Calculated properties

| compound | space group | system | functional | remark | electron affinity [eV] | lab value |
|---|---|---|---|---|---|---|
| LaOBiTe₂ | P4/nmm, tetragonal | (110) slab, t_film = 4.2 Å | r²SCAN | doubtful: the cells may differ in a second way, such as a distortion that only some of them made, so their differences needn't come from the stated change | 4.1 | - |
| Ge₂Sb₂Se₅ | Cm, monoclinic | (010) slab, t_film = 11.2 Å | GGA-PBE | - | 3.8 | - |
| ordered Sn₀.₅Ge₀.₅N | Ima2, orthorhombic | (010) slab, t_film = 3.9 Å | GGA-PBE | - | 3.9 | - |
| WMoO6 | Pm | sheet, 1 layer | GGA-PBE | doubtful | 7.6 | - |
| gallium aluminum nitride (Ga₂AlN₃) | P3m1, trigonal | (112̄0) slab, t_film = 4.7 Å | GGA-PBEsol | - | 4.1 | - |
| gamma-GaSe | R3m | sheet, 2 layers | r²SCAN+D3(BJ) | - | 3.8 | GaSe (phase not stated): electron affinity = 3.35 eV |
| θ-Al2O3 | C2/m | (110) surface, 5.7 Å film | LDA | - | 3.7 | Al2O3 (phase not stated): electron affinity = 1.92 eV |
| barium aluminum telluride (BaAl₂Te₄) | I422, tetragonal | (100) slab, t_film = 12.7 Å | PBE+D4 | - | 3.6 | - |
| SiO2 | - | (110) film, about 11 Å thick, with S for the outermost O | GGA-PBEsol | - | 4.1 | - |
| ordered Ga₀.₂₅In₀.₇₅As | R3m, rhombohedral | (112̄0) slab, t_film = 10.8 Å | HSE06+D3(BJ)-ATM | - | 4.0 | - |
| wurtzite cadmium selenide | P6₃mc, hexagonal | (101̄0) slab, t_film = 3.8 Å | HSE06+D3(BJ) | - | 3.6 | CdSe (hexagonal, P63mc): electron affinity = 4.95 eV |
| ordered Mg₀.₅Zn₀.₅O | R3̄m, rhombohedral | (101̄0) slab, t_film = 5.3 Å | HSE06@PBE | - | 3.6 | - |
| perovskite MgGeO3 | Pnma | (001) surface, 9.9 Å film | LDA | - | 5.2 | - |
| ordered Al₀.₂₅Ga₀.₇₅N | Cm, monoclinic | (010) slab, t_film = 4.7 Å | LDA | - | 4.3 | - |
| α-As2Te3 | C2/m | (100) surface, 20.9 Å film | GGA-PBEsol | - | 4.4 | - |
| ordered Sc₀.₅In₀.₅N | P4/mmm, tetragonal | (110) slab, t_film = 9.1 Å | GGA-PBE | - | 3.7 | - |
| ordered Mg₀.₅Cd₀.₅Te | P3m1, trigonal | (112̄0) slab, t_film = 6.9 Å | PBE0@PBE | - | 2.8 | - |
| sodium chloride | - | (001)-oriented film, ~14 Å thick, outermost Na replaced by K | HSE06@PBE | - | 0.7 | - |
| CsICl2 | R-3m | (11-20) surface, 12.0 Å film | LDA | - | 3.8 | - |
| wurtzite zinc telluride | P6₃mc, hexagonal | (101̄0) slab, t_film = 3.7 Å | PBE+D3(BJ) | - | 2.6 | ZnTe (zincblende, F-43m): electron affinity = 3.53 eV (300 K) |
| tin silicide (SnSi₅) | I4̄m2, tetragonal | (100) slab, H-capped slab of thickness 7.9 Å | rSCAN | - | 3.6 | - |
| In2CS | R3m | (11-20) surface, 7.7 Å film | GGA-PBE | - | 4.4 | - |
| ordered ZnSe₀.₅Te₀.₅ | P3m1, trigonal | (112̄0) slab, t_film = 4.2 Å | PBEsol+D3(BJ) | - | 3.1 | - |
| cubic gallium nitride | - | (110) slab, t_film = 8.0 Å | LDA | - | 4.5 | GaN (P63mc): electron affinity = 4.1 eV (n-type) |
| indium gallium sulfide (InGaS₃) | Cm, monoclinic | (010) slab, t_film = 5.8 Å | PBE+D3 | - | 4.4 | - |
| In₂SSe₂ | Cm, monoclinic | 2D sheet, 1-layer | PBE+D3(BJ) | doubtful | 5.2 | - |
| wurtzite silicon carbide | - | (112̄0) slab, H-capped slab of thickness 9.2 Å | HSE06@PBE | - | 1.8 | - |
| sodium bismuth sulfide | R3̄m, rhombohedral | (112̄0) slab, t_film = 12.2 Å | revPBE+D3(BJ) | - | 2.9 | - |
| ordered Hf₀.₅Zr₀.₅Se₂ | P2₁/m, monoclinic | (010) slab, t_film = 4.0 Å | GGA-PBEsol | - | 4.4 | - |
| Pb₄TeSSe₂ | P4mm, tetragonal | (110) slab, t_film = 12.3 Å | HSE | - | 3.4 | - |
| ordered AlTe₀.₅Se₀.₅ | R3m, rhombohedral | 2D sheet, 1-layer | vdW-DF-cx | doubtful | 3.8 | - |
| SnGe | F-43m | (110) surface, 8.6 Å film, hydrogen-capped | PBE+D3(BJ) | - | 3.7 | - |